Calculated properties

Q: What does harmonic transition-state theory on r2SCAN+rVV10//rev-vdW-DF2 give for MoO(OH)* + H* → MoO* + H2O* on the Si-terminated (10-11) surface of hexagonal MoSi2 (remark: the same calculation in rev-vdW-DF2 missed its lab check on barriers; the saddle is only one stage's, and another may be higher; the barrier may be far too high, as the path may not begin at the reactant's lowest pose; DFT didn't follow the whole path)?
A: The 200 °C forward rate constant per site at unit coverages, log10(k/s⁻¹) is -8.6, the 300 °C forward rate constant per site at unit coverages, log10(k/s⁻¹) is -4.7, the 400 °C forward rate constant per site at unit coverages, log10(k/s⁻¹) is -2.0 and the log10(k_rev/s⁻¹) at 300 °C, per site at unit coverages is 9.2.

Task: estimate the HSE06-D3(BJ)//r2SCAN+rVV10 result for the reaction O-SiH2Me* + O3 → O-SiHMe(OOOH)* (oxidant's insertion; following O-H* + SiH3Me → O-SiH2Me* + H2; the grafted Si is bonded to one O of the surface) on SiO2(101) surface (α-cristobalite) bearing 4.9 OH/nm² as single silanols (1.63 nm² surface cell) (remark: not checked against measurements; one determinant describes ozone poorly).
Answer: activation energy from the adsorbed state 0.32 eV, saddle-point energy relative to the separated reactants 0.05 eV, reverse reaction barrier 3.70 eV and overall activation energy, largest rise from any state to a later one 0.32 eV

Task: estimate the CCSD(T)//ωB97X-D3(BJ) result for the gas-phase dissociative electron attachment e⁻ + InMe2(SiMe3) → InMe(SiMe3)⁻ + CH3 (remark: not checked against measurements).
Answer: thermodynamic energy threshold E_thr at 0 K 1.26 eV

Task: estimate the transition-state theory with Eckart tunneling on r2SCAN-D4//ωB97X-D3(BJ) result for the gas-phase protolysis Si(CH3)3(N(CH3)2) + CH3C(O)OH → Si(CH3)3(OC(CH3)(O)) + HN(CH3)2 (remark: the same calculation in ωB97M-V missed its lab check on rates; overstated, as the saddle lies below the reactants).
Answer: common logarithm of the high-pressure limiting rate coefficient in cm³ molecule⁻¹ s⁻¹ at 100 °C -17.7, common logarithm of the high-pressure limiting rate coefficient in cm³ molecule⁻¹ s⁻¹ at 200 °C -17.4, common logarithm of the high-pressure limiting rate coefficient in cm³ molecule⁻¹ s⁻¹ at 300 °C -17.2 and common logarithm of the high-pressure limiting rate coefficient in cm³ molecule⁻¹ s⁻¹ at 400 °C -17.0

Task: estimate the RPBE result for Sb replacing Si at the coincidence heterointerface of CoSi(001) in the B20 structure and the N-terminated (111) face of TiN (A = 1.15 nm² per solute, coincidence lattice of 6:15 surface meshes, azimuthal rotation 0°, TiN strained by 1.5% and -2.4%) (remark: not checked against measurements; an idealized interface, with no sites tried inside the TiN; the host has moments that may be an artifact; the interface was relaxed in a higher electronic state).
Answer: segregation energy at the most stable site, relative to a substitutional site in bulk CoSi (negative = favorable segregation) -1.49 eV

Task: estimate the r2SCAN+rVV10 result for the reaction O-Ti(NMe2)3* → O-TiH(NMe2)2* + MeN=CH2 (β-hydride elimination; following O-H* + Ti(NMe2)4 → O-Ti(NMe2)3* + HNMe2; the grafted Ti is bonded to one O of the surface) on OH-terminated anatase TiO2(001) with 4.7 terminal OH groups per nm² (1.28 nm² surface cell) (remark: not checked against measurements; the starting surface has a lower form).
Answer: overall reaction energy, products separated 2.67 eV, ΔE_rxn (separated products, best site found) 2.21 eV, pre-desorption reaction energy (to adsorbed products) 1.75 eV and E_des (product) 0.92 eV

Q: What does LAK on r2SCAN geometries give for a Zn atom (bonded to 4 O; 3.47 Å from the defect) at interstitial H (charge +1; as a hydroxyl; nearest metals Zn at 2.4 Å, Zn at 2.5 Å, Ga at 2.6 Å, Zn at 2.7 Å and Ga at 3.4 Å) in amorphous gallium-zinc oxide (1:2 Ga:Zn) (remark: such values missed their lab check; a learned potential made the glass; includes a lasting rearrangement of the glass)?
A: The electric quadrupole interaction constant C_Q(⁶⁷Zn) is 18.7 MHz.

Q: What does ωB97M-V//ωB97X-D3(BJ) give for the gas-phase metathesis CpNi(C₃H₅) + SiCl(CH3)3 → CpNiCl + Si(CH2CHCH2)(CH3)3 (remark: not checked against measurements; DFT didn't confirm the whole path; part of the path wasn't followed, so the barrier may be higher)?
A: The Δ‡H at 298 K referenced to the separated reactants (singlet reaction path) is 140.6 kJ mol⁻¹.

Q: What does PBEsol on HSE06 geometries give for As on Ga's site next to O on As's site in zinc-blende GaAs (F-43m) (charge 0, spin 1/2, about C3v symmetry, nucleus: Ga with 1 O at 1.98 Å and 3 As at 2.45 to 2.51 Å, 3.82 Å from the atom with the most spin, mean of 3 alike) (remark: this charge is never the stable one; the cell is far too small for this state)?
A: The N↑ − N↓ in the atom's Voronoi cell is 0.046 electrons.

Q: What does rev-vdW-DF2 give for an ordered monolayer of the alkyne C10H18 (R-C≡CH → RCC* + ½ H2, R = octyl) on pristine (110) face of NiAl (remark: not checked against measurements; a small difference, which magnifies errors)?
A: The incremental reaction energy per added molecule (3.46 → 4.33 nm⁻², negative if exothermic) is -2.6 eV.

Task: estimate the TASK on r2SCAN geometries result for F-43m ZnTe with [As_Te] = 1.1×10²¹ cm⁻³ (6.25% of Te sites) (without spin-orbit coupling, r2SCAN+rVV10 cell size and shape kept as before doping, periodically spaced neutral dopants) (remark: not checked against measurements).
Answer: energy of the L-point electron valley measured from the conduction-band edge, without doping 0.263 eV and dopant-induced change in the L-valley offset from the conduction band edge 0.041 eV

Task: estimate the r2SCAN result for a Ga atom (neighbours O at 1.85, 1.87 and 1.88 Å; H at 1.64 Å; nearest metal Zn at 3.07 Å; 1.64 Å from the defect) at an O vacancy holding one H (charge +1; as H on metal; the missing O was bonded to 1 Ga and 3 Zn; nearest metals Ga at 1.8 Å, Zn at 2.0 Å, Zn at 2.3 Å, Zn at 2.8 Å and Ga at 3.4 Å) in a-InGaZnO (In:Ga:Zn = 1:3:6) (remark: not checked against measurements; a learned potential made the glass; without the cell's charged background, about 0.2 eV higher per unit of positive charge; with the core hole its sign may differ).
Answer: initial-state Ga 1s core-level binding energy shift relative to the Ga average in the defect-free film 0.43 eV and ΔE_B(Ga 1s, initial state) with respect to the same site in the defect-free cell 0.34 eV